DFT results

Crystal & Space group & Theory & Remark & Enthalpy of formation [eV per atom] \\
\hline
Mg$_2$LiAg & Fm$\bar{3}$m & HSE06 & doubtful: it includes the strain energy of another functional's geometry & -0.2 \\
HfNi$_2$Si$_2$ & I4/mmm & TM & - & -0.9 \\
TiTaW$_2$ & F$\bar{4}$3m & r2SCAN & - & 0.0 \\
KRbGeAs$_2$ & Ima2 & PET-MAD-S 1.6 (machine-learned potential) & - & -0.5 \\
Ge$_5$C$_3$ & R3m & MS0 & - & 0.5 \\
CsVBr$_6$ & C2/m & r2SCAN & - & -1.2 \\
Zr$_6$Si$_2$Al & P$\bar{6}$2m & SCAN & - & -0.6 \\
La2Ir2Ni & Immm & vdW-DF-cx & doubtful: it includes the strain energy of another functional's geometry & -0.5 \\
Mg$_2$PbGeP$_2$As$_2$ & C2 & vdW-DF2 & - & -0.3 \\
SrCaAsI & R3m & PBEsol & - & -1.5 \\
CdSb2S4 & C2/m & r2SCAN+rVV10 & - & -0.5 \\
Hf$_4$AlC$_2$As & P$\bar{6}$m2 & r2SCAN-L & - & -0.9 \\
Ni$_4$Al$_3$Ge & Im$\bar{3}$m & RPA@r2SCAN & - & -0.5 \\
Pd$_4$Au$_4$Ge & I4/mmm & PET-OMat-S (machine-learned potential) & - & -0.1 \\
Ti$_4$CN$_3$ & P$\bar{3}$m1 & r2SCAN-L & - & -1.5 \\
ZnRh3 & I4/mmm & HSE06 & - & -0.3 \\
TlPbGaCl$_6$ & P3 & MS2 & - & -1.1 \\
ScSbS2F2 & Pmn21 & SCAN+rVV10 & - & -2.2 \\
YC8 & P6/mmm & MACE-MPA-0 (machine-learned potential) & - & -0.1 \\
TiTa$_2$CN$_2$ & P$\bar{3}$m1 & AM05 & - & -1.3 \\
Mg$_3$Hf$_2$TiZr$_3$Pd$_3$ & Cmm2 & LDA & doubtful: it includes the strain energy of another functional's geometry & -0.4 \\
MnRe$_3$Ga$_4$Si$_4$ & I4mm & r2SCAN+rVV10 & doubtful: it includes the strain energy of another functional's geometry & -0.3 \\
LaSn$_2$ & P$\bar{3}$m1 & vdW-DF2 & - & -0.4 \\
MoP & Pnma & r2SCAN & - & -0.6 \\